Relaxed structures from a DFT study of SiBrI3 adsorbed on Mo/Si-terminated tetragonal MoSi2(110)

They can include metastable forms and reference structures, such as a clean host or a free molecule. Learned potentials proposed many of the starting structures, and made any amorphous part.

A slab (BrI3Mo28Si57), relaxed in rev-vdW-DF2 with the first 42 atoms held:
89
Lattice="12.0174 0 0 -6.0044 10.4182 0 0 0 25" pbc="T T F"
Si 10.746 0.245 6
Mo 8.155 0.744 6
Si 5.564 1.243 6
Si 3.021 1.733 6
Mo 0.43 2.232 6
Si 9.857 2.732 6
Si 7.314 3.222 6
Mo 4.723 3.721 6
Si 2.132 4.22 6
Si -0.411 4.71 6
Mo -3.002 5.209 6
Si 6.424 5.708 6
Si 3.881 6.198 6
Mo 1.29 6.697 6
Si -1.301 7.197 6
Si -3.844 7.686 6
Mo 5.583 8.186 6
Si 2.992 8.685 6
Si 0.449 9.175 6
Mo -2.142 9.674 6
Si -4.733 10.173 6
Mo 0 0 8.274
Si 9.426 0.499 8.274
Si 6.884 0.989 8.274
Mo 4.293 1.488 8.274
Si 1.702 1.988 8.274
Si -0.841 2.477 8.274
Mo 8.585 2.977 8.274
Si 5.994 3.476 8.274
Si 3.451 3.966 8.274
Mo 0.86 4.465 8.274
Si -1.731 4.964 8.274
Si 7.744 5.454 8.274
Mo 5.153 5.953 8.274
Si 2.562 6.452 8.274
Si 0.019 6.942 8.274
Mo -2.572 7.441 8.274
Si 6.854 7.941 8.274
Si 4.312 8.431 8.274
Mo 1.721 8.93 8.274
Si -0.871 9.429 8.274
Si -3.413 9.919 8.274
Mo 8.149 0.744 10.508
Mo 0.426 2.225 10.519
Mo 4.722 3.729 10.52
Mo -3.001 5.22 10.521
Mo 1.289 6.7 10.509
Mo -2.142 9.661 10.522
Si 10.739 0.246 10.572
Si 5.564 1.243 10.557
Si 3.019 1.731 10.554
Si 9.854 2.731 10.564
Si 7.311 3.224 10.56
Si 2.133 4.22 10.563
Si -0.413 4.711 10.559
Si 6.422 5.717 10.58
Si 3.875 6.199 10.574
Si -1.297 7.195 10.569
Si -3.85 7.688 10.612
Mo 5.58 8.186 10.556
Si 2.99 8.687 10.563
Si 0.449 9.175 10.567
Si -4.735 10.164 10.58
Mo 4.287 1.482 12.703
Mo 8.578 2.984 12.711
Mo 0.855 4.461 12.708
Mo 1.726 8.937 12.721
Mo -0.005 0.033 12.77
Si 9.389 0.516 12.805
Si 6.902 0.988 12.819
Si 1.695 2.018 12.809
Si -0.822 2.503 12.811
Si 5.971 3.438 12.809
Si 3.463 3.936 12.811
Si -1.75 4.931 12.81
Si 7.76 5.451 12.795
Mo 5.135 5.922 12.775
Si 2.515 6.452 12.815
Si 0.052 6.943 12.817
Mo -2.538 7.436 12.784
Si 4.334 8.428 12.809
Si -0.874 9.458 12.811
Si -3.392 9.924 12.796
Si 6.839 7.938 13.106
I 0.034 0.107 15.589
I 5.143 5.829 15.596
I -2.449 7.413 15.621
Si 6.883 7.926 15.716
Br 6.872 7.935 18.032

A slab (BrI3Mo28Si57), relaxed in rev-vdW-DF2 with the first 42 atoms held:
89
Lattice="12.0174 0 0 -6.0044 10.4182 0 0 0 25" pbc="T T F"
Si 10.746 0.245 6
Mo 8.155 0.744 6
Si 5.564 1.243 6
Si 3.021 1.733 6
Mo 0.43 2.232 6
Si 9.857 2.732 6
Si 7.314 3.222 6
Mo 4.723 3.721 6
Si 2.132 4.22 6
Si -0.411 4.71 6
Mo -3.002 5.209 6
Si 6.424 5.708 6
Si 3.881 6.198 6
Mo 1.29 6.697 6
Si -1.301 7.197 6
Si -3.844 7.686 6
Mo 5.583 8.186 6
Si 2.992 8.685 6
Si 0.449 9.175 6
Mo -2.142 9.674 6
Si -4.733 10.173 6
Mo 0 0 8.274
Si 9.426 0.499 8.274
Si 6.884 0.989 8.274
Mo 4.293 1.488 8.274
Si 1.702 1.988 8.274
Si -0.841 2.477 8.274
Mo 8.585 2.977 8.274
Si 5.994 3.476 8.274
Si 3.451 3.966 8.274
Mo 0.86 4.465 8.274
Si -1.731 4.964 8.274
Si 7.744 5.454 8.274
Mo 5.153 5.953 8.274
Si 2.562 6.452 8.274
Si 0.019 6.942 8.274
Mo -2.572 7.441 8.274
Si 6.854 7.941 8.274
Si 4.312 8.431 8.274
Mo 1.721 8.93 8.274
Si -0.871 9.429 8.274
Si -3.413 9.919 8.274
Mo 0.43 2.219 10.522
Mo 4.716 3.72 10.508
Mo 9.011 5.202 10.52
Mo 1.29 6.707 10.521
Mo 5.585 8.197 10.521
Mo -2.144 9.677 10.51
Si 10.741 0.246 10.612
Mo 8.153 0.744 10.556
Si 5.562 1.245 10.564
Si 3.021 1.733 10.568
Si 9.854 2.724 10.578
Si 7.306 3.223 10.572
Si 2.131 4.22 10.557
Si -0.413 4.709 10.554
Si 6.422 5.707 10.564
Si 3.878 6.2 10.559
Si -1.3 7.197 10.564
Si -3.845 7.687 10.56
Si 2.989 8.693 10.578
Si 0.441 9.176 10.574
Si -4.729 10.172 10.569
Mo 4.298 1.496 12.723
Mo 0.855 4.459 12.702
Mo 5.146 5.961 12.711
Mo -2.578 7.438 12.709
Si 6.906 0.986 12.812
Si 1.698 2.016 12.811
Si -0.821 2.487 12.789
Mo 8.58 3.007 12.77
Si 5.958 3.491 12.806
Si 3.471 3.964 12.82
Si -1.738 4.996 12.809
Si 7.763 5.479 12.813
Si 2.538 6.414 12.809
Si 0.032 6.913 12.813
Si 6.835 7.909 12.81
Si 4.325 8.424 12.787
Mo 1.704 8.901 12.774
Si -0.917 9.429 12.817
Si -3.381 9.92 12.819
Mo -5.975 10.413 12.788
Si 9.415 0.496 13.086
Br -5.966 10.41 15.454
I 8.654 3.053 15.589
I 1.759 8.82 15.595
Si 9.571 0.465 15.67
I 9.719 0.441 18.215
